DFT results

With CCSD(T)//ωB97X-D3(BJ), we obtain for gaseous PdBr (name: palladium monobromide) (remark: not checked against measurements; includes a large, rough spin-orbit shift) a vertical ionization energy of 9.30 eV and an adiabatic ionization energy (AIE) of 9.29 eV.
Calculations on gaseous SnH2(NH2)2 (name: diamidodihydridotin) with PBE0-D3(BJ)//ωB97X-D3(BJ) (remark: not checked against measurements) yield a vertical ionization energy of 8.77 eV and an adiabatic ionization energy (AIE) of 8.28 eV.
With B2GP-PLYP-D3(BJ)//ωB97X-D3(BJ), we obtain for gaseous ReH4 (name: rhenium tetrahydride) (remark: not checked against measurements) a vertical ionization energy of 8.12 eV, an adiabatic ionization energy (AIE) of 8.15 eV, an EA_v of 1.25 eV and an adiabatic electron affinity of 1.34 eV.
With r2SCAN-D4//ωB97X-D3(BJ), we obtain for gaseous FeCp (name: (cyclopentadienyl)iron) (remark: a ground state's spin is unsure) a vertical ionization energy of 6.86 eV and an adiabatic ionization energy (AIE) of 6.67 eV.
Calculations on gaseous CO(OH)2 (name: carbonic acid) with r2SCAN-D4//ωB97X-D3(BJ) (remark: this method's mean absolute error is over its lab check's limit) yield a vertical ionization energy of 11.30 eV.
Calculations on gaseous AlH2(SMe) (name: dihydrido(methanethiolato)aluminium) with B2GP-PLYP-D3(BJ)//ωB97X-D3(BJ) (remark: not checked against measurements) yield a vertical ionization energy of 9.40 eV, an adiabatic ionization energy (AIE) of 8.96 eV, an adiabatic electron affinity of 0.32 eV and a vertical electron detachment energy of the anion of 1.15 eV.
With r2SCAN-D4//ωB97X-D3(BJ), we obtain for gaseous GaBr3(C2H4) (name: tribromo(ethylene)gallium) (remark: not checked against measurements) a vertical ionization energy of 9.65 eV, an adiabatic ionization energy (AIE) of 9.42 eV, an EA_v of 0.46 eV, an adiabatic electron affinity of 2.32 eV and a vertical electron detachment energy of the anion of 3.43 eV.
With PBE0-D3(BJ)//ωB97X-D3(BJ), we obtain for gaseous Mn(allyl) (name: (allyl)manganese) (remark: not checked against measurements) a vertical ionization energy of 6.93 eV, an adiabatic ionization energy (AIE) of 6.71 eV, an EA_v of 0.48 eV, an adiabatic electron affinity of 0.57 eV and a vertical electron detachment energy of the anion of 0.93 eV.